formula & space group & case & functional & remark & change in the rigid work of separation per Te atom (from the pure crystal's) [eV] & peak traction (in rigid separation) [GPa] & relative change in the peak traction (from the pure crystal's) [%] \\
\hline
cubic Cu (copper) & Fm$\bar{3}$m, cubic & (100) cleavage with Te replacing Cu atoms at the fracture plane, Te coverage 3.92 atoms nm⁻² or 1 per 4 primitive 1×1 cells, no net cell charge, cleavage through a 1.79 Å interlayer gap & r2SCAN & not checked against measurements & -1.82 & 15.8 & -33.0 \\